When AlRh7 (space group Fm-3m, cubic) is calculated with DFT-HSE06, the N(E) within ~0.4 eV of E_F is 0.638 states/eV per atom.

When the (110) surface of Sc2IrPt (space group P4/mmm) (9.1 Å film) is calculated with DFT-r2SCAN, the WF is 4.00 eV.

We ran DFT-HSE06 on a substitutional bismuth impurity at the silver site (Bi_Ag) in chalcopyrite AlAgSe2 (1 in 8) and found that its calculated energy gap between occupied and unoccupied states is 0.933 eV.

When Cd substituting for Al (site 2 of 2) in Ti12NiAl3 (space group P4/mmm) (1 in 6) is calculated with HISS, the N(E) within ~0.4 eV of E_F is 0.783 states/eV per atom.